Computed values

- CsGaNpBr6 (space group P312): r2SCAN+rVV10 m* of holes parallel to the (001) plane 8.9 mₑ, hole effective mass along c 4.0 mₑ
- hexagonal BaI2: r2SCAN+rVV10 m* of holes parallel to the (001) plane 2.0 mₑ, hole effective mass along c 1.4 mₑ
- C4H9FNO3P (space group P212121): r2SCAN+rVV10 mh* along b 12 mₑ, hole effective mass along c 23 mₑ, m*h,a 27 mₑ
- Cl8 Ga2 K1 U1 (space group P2/m): r2SCAN+rVV10 m*h,a 2.9 mₑ, mh* along b 3.3 mₑ